A neutral missing Ge atom (v_Ge) (site 3 of 3) in monoclinic Mo₂Ge₃ in C2/m (30-atom supercell, Mo-rich conditions) was studied in MACE-MPA-0 (machine-learned potential), where its ΔE_f equals 2.34 eV.

Within MS-PBEl, monoclinic RuSr₂NaO₆ in P2₁/c is found to have a largest atomic spin magnetic moment of 0.652 Bohr magnetons.

Within mBEEF, La2PdAu3Ge4 in C222 is found to have an electronic DOS in a window of about ±0.4 eV centered on the Fermi energy of 0.390 states/eV per atom.

rhombohedral SnMgF₆(112̄0) in R3̄ (8.0 Å slab) was studied in PBEsol, where its VBM depth below vacuum equals 9.46 eV.

Within AM05, a Te atom occupying a B lattice site (Te_B) in cubic AgBC₄N₄ in P4̄3m (sublattice concentration 1/4) (remark: doubtful: it includes the strain energy of another functional's geometry) is found to have an energy of substitution of 5.84 eV.

Within r²SCAN+rVV10, Ru3Ir2Co in P-3m1 is found to have an electronic DOS in a window of about ±0.2 eV centered on the Fermi energy of 1.007 states/eV per atom, a spin polarization near E_F of -4.50 % and a largest atomic spin magnetic moment of 1.982 Bohr magnetons.

Within revTPSS, the (11-20) surface of Pb4SSe2Te in R3m (10.8 Å film) is found to have a VBM depth below vacuum of 4.64 eV.

rhombohedral ZnSc₃N in R3̄c was studied in r2SCAN, where its ΔH_f equals -1.13 eV per atom.

Within PBEsol, hexagonal Fe₆MgGe₆(101̄1) in P6/mmm (7.5 Å slab) is found to have an avg. NN distance r_NN of 2.427 Å, an extent of the slab's atomic coordinates along the surface normal of 6.475 Å and a shortest interatomic distance of 2.286 Å.

Within PBEsol, a neutral missing As atom (v_As) (site 3 of 5) in rhombohedral ordered GaP₀.₃₇₅As₀.₆₂₅ in R3m (relative to the pure elements, supercell of 48 atoms) is found to have a ΔE_f of 3.09 eV.

Within r2SCAN, trigonal Ir₂Fe(112̄0) in P3̄m1 (5.3 Å slab) is found to have an avg. NN distance r_NN of 2.483 Å, an extent of the slab's atomic coordinates along the surface normal of 4.057 Å and a shortest interatomic distance of 2.443 Å.

Within r2SCAN, a Ge atom occupying a B lattice site (Ge_B) (site 2 of 2) in beta-FeB₄O₇ (sublattice concentration 1/16) is found to have a total spin magnetic moment of the cell of 15 Bohr magnetons and a largest atomic spin magnetic moment of 3.369 Bohr magnetons.

An atomically thin sheet of monoclinic ThSe₂Cl₂ in C2/m (1-layer) was studied in rVV10, where its calculated electronic band gap equals 1.79 eV.

A Cl atom occupying a S lattice site (Cl_S) in tetragonal ordered FeS₀.₅Se₀.₅ in P4mm (sublattice concentration 1/8) was studied in vdW-DF3-opt2 (remark: doubtful), where its electronic DOS in a window of about ±0.4 eV centered on the Fermi energy equals 0.674 states/eV per atom.

Within vdW-DF3-opt2, the (10-10) surface of TiNb2Ru3 in P-3m1 (11.4 Å film) (remark: doubtful: it includes the strain energy of another functional's geometry) is found to have a surface formation energy of 2.55 J/m2.

Within optB88-vdW, cubic MgBa₂SO₆(110) in Fm3̄m (8.2 Å slab) is found to have a VBM depth below vacuum of 4.77 eV.

Within PBEsol+DMFT, monoclinic PdRb₂Cl₄F₂ in C2/m is found to have a largest long-lived d-shell local moment in the paramagnetic state of 0.000 Bohr magnetons and a maximum instantaneous local moment of a d shell of 1.077 Bohr magnetons.

tetragonal Zn₄Ag₃Pt in P4/mmm was studied in PET-OMat-S (machine-learned potential) (remark: doubtful: it relaxed to a cell whose proportions differ from the given one's by over 8%), where its ΔH_f equals -0.18 eV per atom.

An Ag atom occupying a Pd lattice site (Ag_Pd) (site 2 of 4) in tetragonal Zn₂Pd₉Hf in P4/mmm (sublattice concentration 1/36) was studied in HSE12s, where its electronic DOS in a window of about ±0.4 eV centered on the Fermi energy equals 0.535 states/eV per atom.

The (110) surface of Fe2CoGe in F-43m (4.0 Å film) was studied in PBEsol (remark: doubtful), where its electronic DOS in a window of about ±0.2 eV centered on the Fermi energy equals 1.108 states/eV per atom and its spin polarization near E_F equals -48.92 %.

Cl substituting for S (next to 4 Ba and 2 La) in Ba5La3S8 in R-3m (1 in 16) was studied in r2SCAN, where its electronic DOS in a window of about ±0.4 eV centered on the Fermi energy equals 0.396 states/eV per atom.

hexagonal Ta₃Se₄(112̄0) in P6₃/m (10.0 Å slab) was studied in SCAN+rVV10, where its E_vac − E_F equals 4.54 eV.

Within vdW-DF-C09, a Ga atom occupying an Al lattice site (Ga_Al) in orthorhombic AlAu in Cmcm (sublattice concentration 1/12) is found to have an electronic DOS in a window of about ±0.4 eV centered on the Fermi energy of 0.255 states/eV per atom.

The (10-10) surface of La2Ir in P-3m1 (3.6 Å film) was studied in HSE06, where its calculated electronic band gap equals 0.00 eV.